Computed values

cubic Y2O3 in Ia-3, Cu on Y's site, charge 0, spin 1, on the Y site with 6 O at a mean 2.28 Å, about S6 symmetry, nucleus: Cu with 6 O at 2.13 Å, part of the defect and with the most spin / DD-PBE0 on HSE06 geometries (remark: transition-metal guests' couplings missed their lab check; the orbital term is left out, and may be large) / anisotropic part (A∥ − A_iso)/2 of the ⁶³Cu hyperfine interaction: -23.7 MHz
substrate-free ZrO2 film with a thickness of 6 cation layers, cut parallel to the (001) plane of the polar Pca21 crystal, polar c axis, 1 × 2 in-plane cell, 2 OH⁻/H⁺ pairs (OH⁻ added to the positive face, H⁺ to the negative face), Nb_Zr and N_O co-doping at 1 and 1 per 53 Å² cell, dopants in the middle layers / r2SCAN+rVV10 (remark: not checked against measurements) / ΔE_sol for host + monoclinic NbON → Nb-doped host + monoclinic ZrO2: 0.519 eV per Nb
Al7BN8 in Cm, No. 8, interstitial Ar atom (Ar_{i}), ordered alloy, at the chemical-potential limit that minimizes the defect formation energy, μ_Ar = 0 eV referenced to the element / r2SCAN with HSE06 band edges (remark: a lower state may be missing; not checked against measurements) / formation energy (charge 0, Fermi level at VBM): 8.09 eV / formation energy (charge -1, Fermi level at VBM): 11.92 eV / formation energy (charge -2, Fermi level at VBM): 16.11 eV / formation energy (EF = Eg/2): 8.09 eV
structurally amorphous Ru36W24C40, rapidly cooled from the liquid state / r2SCAN on PBEsol geometries (remark: some light atoms bonded to each other; not fully relaxed; a learned potential made the glass) / approximate Ru contribution to the projected density of states at the Fermi level: 63 % / approximate W contribution to the projected density of states at the Fermi level: 30 % / approximate C contribution to the projected density of states at the Fermi level: 7 %
reaction of adsorbed MoO2I2 with adsorbed Al to give adsorbed MoO2I and adsorbed AlI on Mo(110) pre-covered with 14.3 Al atoms per nm², 1.12 nm² of surface per periodic cell / r2SCAN+rVV10//rev-vdW-DF2 (remark: the same calculation in rev-vdW-DF2 missed its lab check on clean surfaces' barriers; it may split as it lands; only an estimate, as no saddle converged) / ΔE‡ from the separately adsorbed reactants: 0.81 eV
excess La atom in non-crystalline Hf41Si11N48, initial guess: largest voids, structure relaxed, mean across sites / PBEsol on r2SCAN geometries (remark: the same calculation in r2SCAN missed its lab check; a learned potential made the glass; single hops understate the barrier to diffusion) / min Em (single hop): 1.85 eV / saddle-point solution energy of the lowest-barrier hop vs. bulk La: 1.10 eV
near-interfacial O_i defect in the a-HfO2/single-layer WSe2 heterostructure, 0.2 Å into the monolayer WSe2 from interface 1, bonded to 1 Hf + 1 Se at charge 0, bonded to 3 Hf at charge -2 / TASK (remark: one site in one model; the defect moves or rebonds away from this site; its depth differs with its charge; the same calculation in HSE06 missed its lab check) / effective correlation energy U for defect charge q = -1: -3.14 eV
AlN:Si with compensating cation vacancies, layered hexagonal with the layers fixed flat, cation-site fractions 6.25% Si and 2.08% vacant, Al44Si3N48 SQS supercell, one configuration, coherent with wurtzite (0001) at -2% biaxial strain / LDA (remark: the same calculation in HSE06 missed its lab check) / calculated band-gap energy (counting any defect levels): 3.58 eV
clean m-ZrO2(-111), C atom (in C2H6N; bonded to 3 H and N; C-N 1.43 Å) of the adsorbed product of the step Hf(NMe2)3* → Hf(NMe2)2* + NMe2* (earlier: Hf(NMe2)4 dissociates at its bond to NMe2), surface coverage 0.75 nm⁻² / PBEsol ΔSCF on r2SCAN+rVV10 geometries (remark: its lab check passed, but had no case like this; the product may have lower forms) / C 1s core-level binding energy (CLBE, from the surface's pre-adsorption vacuum level, aligned to one measured peak): 291.03 eV
monoclinic hafnium oxide in P21/c, No. 14, Pd replacing Hf (Pd_{Hf}), charge +1, spin 1/2, about C1 symmetry, nucleus: Hf with 7 O at 2.03 to 2.33 Å, 2.33 Å from the atom with the most spin / DD-PBE0 on HSE06 geometries / spin density integrated over the atom's Voronoi cell: -0.009 electrons
amorphous In-Ga-Zn-O (In:Ga:Zn = 3:1:2), O atom (neighbours Ga at 1.85 Å (which has 4 O), Zn at 1.95 Å (5 O), Zn at 2.08 Å (5 O), Zn at 2.43 Å (4 O); 2.82 Å from the defect) at an O vacancy holding two H (charge 0; as two H on metals; the missing O was bonded to 2 In, 1 Ga and 1 Zn; nearest metals In at 2.0 Å, In at 2.2 Å, Ga at 2.3 Å, Zn at 2.8 Å and Ga at 3.3 Å) / LAK ΔSCF on r2SCAN geometries (remark: not checked against measurements; a learned potential made the glass; includes a lasting rearrangement of the glass) / O 1s XPS binding energy shift vs. the mean over O atoms in the defect-free film: 0.14 eV
indium zinc oxide (amorphous, 1 In per 3 Zn), Zn atom (bonded to 4 O; 3.19 Å from the defect) at an O vacancy (charge +2; the missing O was bonded to 2 In and 2 Zn; nearest metals Zn at 2.3 Å, Zn at 2.4 Å, In at 2.5 Å, In at 2.6 Å and Zn at 2.9 Å) / r²SCAN (remark: not checked against measurements; a learned potential made the glass; without the cell's charged background, about 0.2 eV higher per unit of positive charge; with the core hole its sign may differ) / Zn 1s binding energy shift without final-state effects, relative to the Zn average in the defect-free film: 0.01 eV / initial-state zinc 1s core-electron binding energy minus that of the same atom without the defect: 0.18 eV